NiMn2CoFe2 [P4mm, tetragonal] by PBEsol+SOC => magnetic moment per atom 2.34 Bohr magnetons per atom
Ga2Ni3Mn [P-3m1, trigonal], (0001)-plane biaxial strain: -1.5% by AM05 => magnetic moment per atom 0.64 Bohr magnetons per atom
SnRu2MnSc2 [C2/m, monoclinic] by r²SCAN => magnetic moment per atom 0.50 Bohr magnetons per atom
MoTaS3Te [P3m1, trigonal], (0001)-plane biaxial strain: +1% by rVV10 (remark: doubtful: two programs disagree under rVV10) => magnetic moment per atom 0.10 Bohr magnetons per atom
ScGdO2 [R-3m, rhombohedral], in the LuScO2 lattice by MS-B86bl => magnetic moment per atom 1.75 Bohr magnetons per atom
TiMn3Au8 [Immm] by r²SCAN => magnetic moment per atom 1.07 Bohr magnetons per atom
EuOCl [R-3m] by HISS => magnetic moment per atom 2.00 Bohr magnetons per atom
Co5Pd [P-3m1] by GGA-PBEsol => magnetic moment per atom 1.44 Bohr magnetons per atom
GdCoSi [P4/nmm] by r²SCAN+SOC => magnetic moment per atom 2.43 Bohr magnetons per atom
SrFeF6 [R-3] by PBEsol+U => magnetic moment per atom 0.50 Bohr magnetons per atom
MnGe2SeTe2 [P3m1, trigonal] by r²SCAN50 (remark: not the ground state) => magnetic moment per atom 0.83 Bohr magnetons per atom
MoBr3 [R-3c, rhombohedral] by r²SCAN+rVV10 (remark: not the ground state) => magnetic moment per atom 0.75 Bohr magnetons per atom
MnAgCuSiTe4 [I-4, tetragonal], in the CuAgHgSiTe4 lattice by GGA-PBEsol => magnetic moment per atom 0.62 Bohr magnetons per atom
Zn6CuMn [P4/mmm, tetragonal] by LDA (VWN) => magnetic moment per atom 0.37 Bohr magnetons per atom
GdFe2 [Fd-3m] by GGA-PBEsol (remark: not the ground state) => magnetic moment per atom 3.36 Bohr magnetons per atom; vs experiment: saturation moment per atom = 1.13 μB (MgCu2 type)
VF2Cl2 [P2/c, monoclinic], under an applied pressure of 1.5 GPa by HISS => magnetic moment per atom 0.20 Bohr magnetons per atom
CoNiMn2 [P4/mmm] by vdW-DF-cx => magnetic moment per atom 2.19 Bohr magnetons per atom
Rh2Ir2Fe [Cm, monoclinic] by HSE (remark: not the ground state) => magnetic moment per atom 0.84 Bohr magnetons per atom
Co5AlTa2 [C222, orthorhombic], ε = +2.4% along [100], all other strain components zero by GGA-PBEsol => magnetic moment per atom 0.24 Bohr magnetons per atom
Rh4Cr [I4/m, tetragonal] by GGA-PBEsol => magnetic moment per atom 0.26 Bohr magnetons per atom
β-ErH2 [Fm-3m], +2% biaxial strain in the (110) plane by LDA+U => magnetic moment per atom 0.93 Bohr magnetons per atom
Heusler Co2MnSi, (001)-plane biaxial strain: -1% by PBEsol+SOC => magnetic moment per atom 1.25 Bohr magnetons per atom; vs experiment: unstrained Co2MnSi (Fm-3m): saturation moment per atom = 1.27 μB (ground state)
NiCuGe3O8 [Cm, monoclinic], (100)-plane biaxial strain: -1.5% by r²SCAN+rVV10 => magnetic moment per atom 0.23 Bohr magnetons per atom
NiWO4 [P2/c] by TASK (remark: not the ground state) => magnetic moment per atom 0.33 Bohr magnetons per atom
Fe2MnGd2 [Immm, orthorhombic], under an applied pressure of 7.5 GPa by PBEsol+SOC => magnetic moment per atom 2.63 Bohr magnetons per atom
defect chalcopyrite Ga2MnS4 by HSE => magnetic moment per atom 0.71 Bohr magnetons per atom
NiPrSi [P4/nmm, tetragonal] by GGA-PBEsol => magnetic moment per atom 0.79 Bohr magnetons per atom
CoLuC [P4_2/mmc, tetragonal] by GGA-PBEsol => magnetic moment per atom 0.13 Bohr magnetons per atom
SnCeMg [I4/mmm, tetragonal], (100)-plane biaxial strain: +2% by HSE => magnetic moment per atom 0.39 Bohr magnetons per atom
SnVS3Se [Pm, monoclinic] by HSE06+D3(BJ) => magnetic moment per atom 0.17 Bohr magnetons per atom
MoV2TiO6 [R3, rhombohedral], (11-20)-plane biaxial strain: +2.4% by LDA+U => magnetic moment per atom 0.44 Bohr magnetons per atom
V3WS6Te2 [P3m1, trigonal] by HSE12s => magnetic moment per atom 0.26 Bohr magnetons per atom